{"compound": "α-Ga2O3 (R-3c) containing 1.3×10²¹ cm⁻³ substitutional Ta on Ga sites (3.12% site fraction)", "system": "periodic array of neutral dopants, at the undoped r2SCAN lattice, site symmetry 1, no spin-orbit coupling", "method": "LAK on r²SCAN geometries", "remark": "not checked against measurements; another form is close in energy, and other methods may prefer it", "mean energy of the lowest minority-spin Ta d level in the conduction band (above the valence band edge) [eV]": 5.71, "bottom of the lowest minority-spin Ta d level in the conduction band (above the valence band edge) [eV]": 5.61, "top of the lowest minority-spin Ta d level in the conduction band (above the valence band edge) [eV]": 5.96, "filling of the lowest minority-spin Ta d level in the conduction band [%]": 0.0, "share on Ta of the lowest minority-spin Ta d level in the conduction band [%]": 65}